DFT results

formula, symmetry, theory, result
ZrGe7, Pmma, DFT-r2SCAN, energy of formation -0.10 eV per atom
CaBi2SiO6, P-1, DFT-r2SCAN, density 6.69 g/cm³; energy above competing phases 14 meV/atom; cohesive energy 5.11 eV/atom